When Ag₂CuPtO₄ (No. 10) (T = 300 K) is calculated with DFT-r2SCAN, the frequency below which heat is carried in 100 nm grains (50%) is 132 cm-1 and the frequency below which heat is carried in 100 nm grains (90%) is 277 cm-1. When Ho₂Be₂SiO₇ (No. 113) (T = 600 K) is calculated with DFT-r2SCAN, the frequency below which heat is carried in 100 nm grains (50%) is 73 cm-1 and the frequency below which heat is carried in 100 nm grains (90%) is 446 cm-1. When CsPrHgSe₃ (No. 63) (T = 300 K) is calculated with r2SCAN+rVV10, the frequency below which heat is carried in 100 nm grains (50%) is 35 cm-1 and the frequency below which heat is carried in 100 nm grains (90%) is 91 cm-1. When σ-Ni2P2O7 (P21/c) (at 600 K) is calculated with r2SCAN+U, the frequency below which heat is carried in 100 nm grains (50%) is 80 cm-1 and the frequency below which heat is carried in 100 nm grains (90%) is 330 cm-1. When Pr₃Si₂O₈Cl (No. 15) (T = 600 K) is calculated with DFT-r2SCAN, the frequency below which heat is carried in 100 nm grains (50%) is 70 cm-1 and the frequency below which heat is carried in 100 nm grains (90%) is 554 cm-1. When GaSe (P-6m2) (at 300 K) is calculated with r2SCAN+rVV10, the frequency below which heat is carried in 100 nm grains (50%) is 65 cm-1 and the frequency below which heat is carried in 100 nm grains (90%) is 110 cm-1. When SrAg(SO₄)₂ (No. 2) (T = 300 K) is calculated with DFT-r2SCAN, the frequency below which heat is carried in 100 nm grains (50%) is 59 cm-1 and the frequency below which heat is carried in 100 nm grains (90%) is 179 cm-1. We ran DFT-r2SCAN on Ca2GaSbO6 (P21/c) (at 600 K) and found that its frequency below which heat is carried in 100 nm grains (50%) is 93 cm-1 and its frequency below which heat is carried in 100 nm grains (90%) is 384 cm-1.